Calculated properties

MgY2Se3, (001) film, about 9 Å thick (on the ordered crystal's own axes), with Lu for the outermost Y
functional: PBEsol+U
work function: 2.49 eV

Pt2AgGa2 [P4/mbm], (100) surface, thickness t = 3.7 Å
functional: HSE
remark: doubtful
work function: 4.79 eV

Sr4RhAg [C2/c], (001) surface, 11.5 Å film
functional: N12
work function: 2.22 eV

TiCu2 [P6/mmm], (10-10) surface, thickness t = 7.3 Å
functional: r²SCAN
work function: 4.83 eV

MgPtIn [I4mm], (100) surface, thickness t = 12.1 Å
functional: DFT-LDA
work function: 4.24 eV

AlB2-type HfB2 [P6/mmm], (11-20) surface, thickness t = 7.8 Å
functional: GGA-PBEsol
work function: 4.33 eV
experiment: HfB2 (P6/mmm): work function = 3.83 eV

TiAuAl, (11-20)-oriented film, approximately 9 Å thick, with Cd on the outermost Al sites
functional: r²SCAN
work function: 4.70 eV

HfZrAuAg [P4mm], (110) surface, thickness t = 12.2 Å
functional: HSE
work function: 4.32 eV

Hf2CSb [P63/mmc], (11-20) surface, thickness t = 6.8 Å
functional: BEEF-vdW
work function: 4.09 eV

LaYGe3 [Cmcm], (001) surface, thickness t = 8.0 Å
functional: DFT-LDA
work function: 3.73 eV

Ti2WAl [Fm-3m], (110) surface, thickness t = 11.1 Å
functional: HSE12
work function: 4.71 eV

ZrCoBC, (100)-oriented film, thickness ≈ 10 Å, indices referred to the ordered cell, Pt substituted for the outermost Co
functional: HSE
work function: 4.49 eV

CaRhBi [Pnma], (010) surface, thickness t = 4.7 Å
functional: r²SCAN+SOC
work function: 3.21 eV

Y2Rh2Zn [C2/c], (100) surface, 14.3 Å film
functional: HSE
work function: 3.33 eV

MgInAl [P4/nmm], (100) surface, 6.2 Å film
functional: GGA-PBEsol
work function: 3.91 eV

ScNi, (110)-oriented film, approximately 9 Å thick, with Pt on the outermost Ni sites
functional: GGA-PBEsol
work function: 3.68 eV

ScAu5, (010)-oriented film, approximately 8 Å thick, with Cu on the outermost Au sites
functional: GGA-PBEsol
work function: 3.71 eV

Y2Au2Bi [P4/mbm], (100) surface, thickness t = 11.8 Å
functional: r²SCAN+rVV10
work function: 3.67 eV

Ti3W4, (0001)-oriented film, slab thickness ca. 13 Å, Miller indices {111} in the underlying cubic lattice, Re substitution at the outermost W positions
functional: GGA-PBEsol
work function: 4.82 eV

PbO2, (010)-oriented film, approximately 15 Å thick, with Se on the outermost O sites
functional: HSE12+SOC
remark: doubtful: this k-mesh is coarse for a metal
work function: 5.70 eV

Rb2MnCu2Te4, (110)-oriented film, thickness ≈ 8 Å, indices referred to the ordered cell, S substituted for the outermost Te
functional: SOGGA
work function: 3.95 eV

Ti2Pd2InBi [I-42d], (110) surface, thickness t = 6.6 Å
functional: GGA-PBEsol
work function: 4.21 eV

Sc2NO [C2/c], (001) surface, thickness t = 11.1 Å
functional: HSE
work function: 1.63 eV

Ag4SnSb [P4/mmm], (110) surface, 7.8 Å film
functional: r²SCAN
work function: 4.48 eV